* gaseous WCp(CO)(NO), name: carbonyl(cyclopentadienyl)(nitrosyl)tungsten: B2GP-PLYP-D3(BJ)//ωB97X-D3(BJ) (remark: a ground state's spin is unsure) E_el(S = 1) − E_el(S = 0) 0.72 eV
* SiO2/Si(001) interface with a nearby oxygen vacancy, 3.1 Å deep in the a-SiO2 layer measured from interface 2, bonded to 2 Si: HSE06 hybrid DFT (remark: one site in one model) net spin polarization N↑ − N↓ in charge state 0 0.00 Bohr magnetons, d(Si–Si), shortest across the vacancy in the 0 charge state 2.42 Å